First-principles data

According to B3LYP-D4/C-PCM, the aqueous cleavage of the Si-O bond of Si(OSiH3)F2-OSiH3 (a cluster model of SiO2) by water (helped by NH4⁺) (3 further explicit waters, etchant at 1 mol/L, associative path) (remark: this method missed its lab check) has a free energy rise between the two structures that determine the ωB97M-V barrier (25 °C) of 58.8 kJ/mol. At the B3LYP-D4/C-PCM level, OH⁻-induced Ge–Ge cleavage of GeH(GeH₃)(OH)-GeH₃ in water (cluster model for Ge) (3 further explicit waters, etchant at 1 mol/L, associative path) (remark: this method missed its lab check; ωB97M-V's barriers for Ge and SiGe are far above those from measured etch rates) shows a free energy rise between the two structures that determine the ωB97M-V barrier (25 °C) of 84.9 kJ/mol. According to B3LYP-D4/C-PCM, the aqueous cleavage of the Ge-O bond of GeH2(GeH3)-OH (a cluster model of germanium) by F⁻ (3 further explicit waters, etchant at 1 mol/L, associative path) (remark: this method missed its lab check; rough, as its top isn't a saddle) has a free energy rise between the two structures that determine the ωB97M-V barrier (25 °C) of 79.6 kJ/mol. At the B3LYP-D4/C-PCM level, the aqueous cleavage of the Si-O bond of SiF3-OSiH3 (a cluster model of SiO2) by water (helped by NH4⁺) (3 further explicit waters, etchant at 1 mol/L, associative path) (remark: this method missed its lab check) shows a free energy rise between the two structures that determine the ωB97M-V barrier (25 °C) of 40.7 kJ/mol. At the B3LYP-D4/C-PCM level, the aqueous reaction of water with the GaP model cluster GaCl₂(H₂O)-PH₂ that breaks the Ga–P bond (3 further explicit waters, in pure water, hydrolysis) (remark: this method missed its lab check; the metal has fewer neighbors than in many solids, so may react far more easily than its film; the metal may hold too few waters; ωB97M-V's barriers on metals are below measured ones) shows a free energy rise between the two structures that determine the ωB97M-V barrier (25 °C) of 48.3 kJ/mol. According to B3LYP-D4/C-PCM, the silicon nitride wet-etch step in which aqueous H₃O⁺ breaks the Si-N bond of the model cluster Si(NHSiH₃)(NH₂)₂-NH₂ by acid hydrolysis (3 further explicit waters, etchant at 1 mol/L, associative path) (remark: this method missed its lab check; ωB97M-V's Si-N barriers are far below those from measured etch rates) has a free energy rise between the two structures that determine the ωB97M-V barrier (25 °C) of 16.4 kJ/mol. At the B3LYP-D4/C-PCM level, the aqueous cleavage of the Si-O bond of Si(CH3)3-OSi(OH)3 (a cluster model of a silylated oxide or low-k film) by water (helped by NH3) (3 further explicit waters, etchant at 1 mol/L, direct path with no adduct) (remark: this method missed its lab check) shows a free energy rise between the two structures that determine the ωB97M-V barrier (25 °C) of 99.9 kJ/mol. According to B3LYP-D4/C-PCM, Si-C cleavage by HF₂⁻(aq) in Si(OH)₃-CH₂SiH₃ (cluster model for SiC or SiCO) (3 further explicit waters, etchant at 1 mol/L, associative path) (remark: this method missed its lab check) has a free energy rise between the two structures that determine the ωB97M-V barrier (25 °C) of 166.4 kJ/mol. According to B3LYP-D4/C-PCM, Si–N bond cleavage by aqueous HF₂⁻ in the silicon nitride cluster model Si(NH₂)(OH)₂-NH₂ (3 further explicit waters, etchant at 1 mol/L, associative path) (remark: this method missed its lab check; ωB97M-V's Si-N barriers are far below those from measured etch rates) has a free energy rise between the two structures that determine the ωB97M-V barrier (25 °C) of 40.1 kJ/mol. At the B3LYP-D4/C-PCM level, the aqueous cleavage of the Si-N bond of Si(OH)3-N(SiH3)2 (a cluster model of silicon nitride) by HCl (3 further explicit waters, etchant at 1 mol/L, its parts already together, direct path with no adduct) (remark: this method missed its lab check; ωB97M-V's Si-N barriers are far below those from measured etch rates) shows a free energy rise between the two structures that determine the ωB97M-V barrier (25 °C) of 70.7 kJ/mol. At the B3LYP-D4/C-PCM level, HF₂⁻-induced indium–nitrogen bond scission in [In(OH)₃–NH₂]⁻(aq) (a molecular model of InN under basic conditions) (3 further explicit waters, etchant at 1 mol/L, a path on which the metal first binds the new group) (remark: this method missed its lab check; continuum solvation is poor at so high a charge; the metal has fewer neighbors than in many solids, so may react far more easily than its film; the metal may hold too few waters; ωB97M-V's barriers on metals are below measured ones) shows a free energy rise between the two structures that determine the ωB97M-V barrier (25 °C) of 32.8 kJ/mol. According to B3LYP-D4/C-PCM, aqueous-phase scission of the tungsten–oxygen bond in WO₂(OH)-OWO₂OH (a molecular model for WO₃) by the OH⁻ ion (1 further explicit water, etchant at 1 mol/L, hydrolysis) (remark: this method missed its lab check; the metal has fewer neighbors than in many solids, so may react far more easily than its film; the metal may hold too few waters; with so few waters the separated reactants lie too high, so the etchant seems too reactive; ωB97M-V's barriers on metals are below measured ones; forms with a further bridge, which can be much lower, were left out) has a free energy rise between the two structures that determine the ωB97M-V barrier (25 °C) of 22.4 kJ/mol. At the B3LYP-D4/C-PCM level, the aqueous oxidation of the Si-Si bond of SiH(SiH3)2-SiH3 (a cluster model of silicon) by H2O2 with F⁻ (3 further explicit waters, etchant at 1 mol/L, its parts already together, multistep oxidation) (remark: this method missed its lab check) shows a free energy rise between the two structures that determine the ωB97M-V barrier (25 °C) of 105.4 kJ/mol. According to B3LYP-D4/C-PCM, Ge–Si bond oxidation in Ge(SiH₃)(OH)₂-SiH₃ (SiGe model cluster) by aqueous HO₂⁻ (3 further explicit waters, etchant at 1 mol/L, multistep oxidation) (remark: this method missed its lab check; another path, with a much lower barrier, may be taken instead; ωB97M-V's barriers for Ge and SiGe are far above those from measured etch rates) has a free energy rise between the two structures that determine the ωB97M-V barrier (25 °C) of 33.3 kJ/mol. At the B3LYP-D4/C-PCM level, the breaking in water of the tantalum–oxygen bond of TaO(OH)₂-OTaO(OH)₂, a cluster mimicking Ta₂O₅, by NH₂OH binding through its own oxygen (3 further explicit waters, etchant at 1 mol/L, a path on which the metal first binds the new group) (remark: this method missed its lab check; the metal has fewer neighbors than in many solids, so may react far more easily than its film; the metal may hold too few waters; ωB97M-V's barriers on metals are below measured ones; forms with a further bridge, which can be much lower, were left out) shows a free energy rise between the two structures that determine the ωB97M-V barrier (25 °C) of 46.5 kJ/mol. According to B3LYP-D4/C-PCM, Si-H bond cleavage in Si(GeH₃)₂F-H (SiGe cluster model) by aqueous HF₂⁻ (3 further explicit waters, etchant at 1 mol/L, associative path) (remark: this method missed its lab check; B3LYP-D4 and ωB97M-V disagree, so the saddle may be misplaced) has a free energy rise between the two structures that determine the ωB97M-V barrier (25 °C) of 90.0 kJ/mol.